Simulation summary

Formula; Symmetry; Method; Nearest-neighbour Si–Si distance [Å]; d_NN(Ca–Si) [Å]
AlB2-type CaSi2; P6/mmm; r2SCAN; 2.33; 3.18